Computed values

formula, space group, system, functional, remark, magnetic moment per atom [μB per atom]
Co2 Fe1 Ir6, "P-31m, trigonal", -, DFT (LDA), not the ground state, 0.6
Al1 Mn1 Ni1 Ru1, "F-43m, cubic", +2.25% axial strain in the [001] direction, DFT (r2SCAN), -, 1.0
Mn2InAl, P4/mmm, -, DFT (r2SCAN), -, 1.7
Co4 Nb1 Ni1, "F-43m, cubic", cell parameters taken from NbRhCo4, DFT (r2SCAN), -, 1.1
Ni1 O4 Ta1, "F222, orthorhombic", cell parameters taken from FeTaO4, DFT (PBEsol), -, 0.0
Na3 O4 U1, "I4/mmm, tetragonal", -, TASK, -, 0.1
Cu2SiO4, I-42d, +1.6% biaxial strain in the (001) plane, MS-B86bl, "doubtful: the run may have ended in a false, metastable or unconverged electronic or spin state", 0.0
Ag8 Cr1, "I4/mmm, tetragonal", -, DFT (r2SCAN), -, 0.5
Fe4 Ru1 V1, "F-43m, cubic", cell parameters taken from TaRuFe4, DFT (PBEsol), doubtful, 1.0
η-manganese(II) nitride, -, -2.4% axial strain in the [001] direction, DFT (LDA), -, 0.0
NiAs-type CrSe, P63/mmc, -, DFT (PBEsol), not the ground state, 1.7
Sr2MnO2Cl2, I4/mmm, -1.6% uniaxial strain along [001], DFT (PBEsol), -, 0.6